Computed values

r²SCAN run on chalcopyrite-type CuPN2 (remark: without LO-TO splitting) finished: highest phonon wavenumber at q = 0 (without LO–TO splitting) = 1016 cm⁻¹
r²SCAN with spin–orbit coupling run on VN (I41md), holes (remark: The undoped crystal's own electrons and holes change the coefficient by 10 μV/K or more up to 10¹⁹ per cm³ at 300 K, up to 10²⁰ at 600 K and up to 10²⁰ at 900 K, and the second set's often at heavier doping and lower temperature too. Those values hang on the gap, and on giving electrons and holes the same relaxation time. r2SCAN usually makes a gap too narrow. HSE06 gives these bands a gap of 0.34 eV) finished: thermopower at 900 K for a doping level of 1e+18 cm⁻³ = 35 uV/K, thermopower at 900 K for a doping level of 1e+19 cm⁻³ = 40 uV/K, thermopower at 900 K for a doping level of 1e+20 cm⁻³ = 87 uV/K, thermopower at 900 K for a doping level of 1e+21 cm⁻³ = 105 uV/K
r²SCAN+rVV10 run on PbF4 (I4/mmm) finished: one-dimensional rms displacement of Pb atoms at 0 K = 0.032 angstrom, one-dimensional rms displacement of F atoms at 0 K = 0.073 angstrom
r²SCAN+rVV10 run on monoclinic Cs2Ga2As2O (C2/m) finished: √⟨u_a²⟩ of Cs at 298 K = 0.112 angstrom, RMS atomic displacement (Cs, b axis, 298 K) = 0.133 angstrom, rms vibrational amplitude of cesium in the c direction at 298 K = 0.129 angstrom, √⟨u_a²⟩ of Ga at 298 K = 0.081 angstrom, RMS atomic displacement (Ga, b axis, 298 K) = 0.098 angstrom, rms vibrational amplitude of gallium in the c direction at 298 K = 0.102 angstrom
r²SCAN run on Al2TiO5 (Cmc21), at 300 K finished: Λ_median of heat-carrying phonons = 81 nm, median group speed of heat-conducting phonon modes = 4.6 km s⁻¹, thermal-conductivity-weighted median phonon lifetime = 18 ps
r²SCAN run on PtIn7GeO8 (F-43m) finished: DOS at the Fermi level (SOC included) = 0.19 per eV per atom
r²SCAN run on orthorhombic Mn2TiS4 (Imma), absolute temperature 300 K finished: third-order force as a percentage of the second-order force for classical thermal displacements = 22, percentage share of four-phonon interactions in the scattering of heat-conducting phonons = 8, percentage of κ_lat carried by phonon coherences = 12
r²SCAN with spin–orbit coupling run on monoclinic Ca4Ni3C5 (C2/m), n-type carriers (remark: The undoped crystal's own electrons and holes change the coefficient by 10 μV/K or more up to 10²¹ per cm³ at 300 K, up to 10²¹ at 600 K and up to 10²¹ at 900 K, and the second set's often at heavier doping and lower temperature too. Those values hang on the overlap, and on giving electrons and holes the same relaxation time. r2SCAN can close a real gap. HSE06 gives these bands no gap) finished: thermopower at 600 K for a doping level of 1e+18 cm⁻³ = -12 uV/K, thermopower at 600 K for a doping level of 1e+19 cm⁻³ = -12 uV/K, thermopower at 600 K for a doping level of 1e+20 cm⁻³ = -13 uV/K, thermopower at 600 K for a doping level of 1e+21 cm⁻³ = -16 uV/K
r²SCAN run on rhombohedral Sr7Sn(BO3)6 (R-3) finished: average frequency weighted by the Sr partial VDOS = 133 cm⁻¹, average frequency weighted by the Sn partial VDOS = 214 cm⁻¹, average frequency weighted by the B partial VDOS = 896 cm⁻¹, average frequency weighted by the O partial VDOS = 466 cm⁻¹
r²SCAN run on tetragonal KCuO (I4/mmm) finished: powder SHG coefficient = 0.00 pm/V, largest second-harmonic generation d coefficient for all-parallel polarisations = 0.00 pm/V
r²SCAN run on trigonal Ca10(O2)(PO4)6 (P-3), absolute temperature 300 K finished: a-axis phonon thermal conductivity κ_ph = 1.6 W m-1 K-1, lattice contribution to the b-axis thermal conductivity = 1.6 W m-1 K-1, lattice thermal conductivity along the c axis = 1.8 W m-1 K-1
r²SCAN and r²SCAN+rVV10 run on hexagonal WMo3Se8 (P-6m2) (remark: signs depend on the cell's orientation) finished: ionic contribution to the Pockels coefficient r22 = -0.01 pm/V
r²SCAN+rVV10 run on Cs3Sr2PaS6 (C2/m), at 300 K finished: frequency at 50% cumulative lattice thermal conductivity for 100 nm grains = 46 cm⁻¹, frequency at 90% cumulative lattice thermal conductivity for 100 nm grains = 139 cm⁻¹
r²SCAN+U run on tetragonal Li2VF6 (P42/mnm), absolute temperature 300 K finished: third-order force as a percentage of the second-order force for classical thermal displacements = 20, percentage share of four-phonon interactions in the scattering of heat-conducting phonons = 14, percentage of κ_lat carried by phonon coherences = 20
r²SCAN+U run on BiCrO3 (Pnma), at 300 K finished: κ_L ∥ a (within one 100 nm grain) = 1.8 W m-1 K-1, lattice thermal conductivity κ_L of an individual 100 nm crystallite along the b axis = 1.6 W m-1 K-1, phonon thermal conductivity in the c direction inside one 100 nm grain = 1.6 W m-1 K-1
r²SCAN with spin–orbit coupling run on monoclinic BaSn2O3 (C2/c) finished: undoped Seebeck coefficient α at 900 K (scattering rate ∝ DOS) = -22 uV/K